AgCoIrF6 (P-31c)
functional: r²SCAN+U shifted to the HSE06 gap
long-wavelength limit of the optical refractive index n∞: 1.65
high-frequency dielectric constant ε∞: 2.71
n(589 nm): 1.67
long-wavelength refractive-index anisotropy: 0.041
birefringence at 589 nm: 0.043
constringence: 37

ReMgF6 (R-3)
functional: r²SCAN shifted to the HSE06 gap
long-wavelength limit of the optical refractive index n∞: 1.51
high-frequency dielectric constant ε∞: 2.29
n(589 nm): 1.52
long-wavelength refractive-index anisotropy: 0.003
birefringence at 589 nm: 0.003
constringence: 71